Calculated properties

| compound | symmetry | case | theory | remark | result |
|---|---|---|---|---|---|
| rock-salt magnesium oxide | - | Ti_Mg–V_Mg pair, charge +2, spin 1, about C2v symmetry | PBEsol on HSE06 geometries | HSE06, which gave the structure, may spread the hole too far | net spin magnetization summed over all Mg sites -0.02 electrons; net spin magnetization summed over all O sites 2.03 electrons; net spin magnetization summed over all Ti sites 0.00 electrons |
| alpha-quartz silica | - | Mg_Si–Mg_Si pair, charge -1, spin 1/2, about C1 symmetry | r²SCAN on HSE06 geometries | - | net spin magnetization summed over all Mg sites 0.00 electrons; net spin magnetization summed over all O sites 1.00 electrons; net spin magnetization summed over all Si sites 0.01 electrons |
| beta-Si3N4 | P63/m | Mg on Si's site next to Ti on Si's site, charge -1, spin 1/2, about C1 symmetry | DD-PBE0 on HSE06 geometries | - | net spin magnetization summed over all Mg sites 0.00 electrons; net spin magnetization summed over all N sites 0.99 electrons; net spin magnetization summed over all Si sites 0.01 electrons; net spin magnetization summed over all Ti sites 0.00 electrons |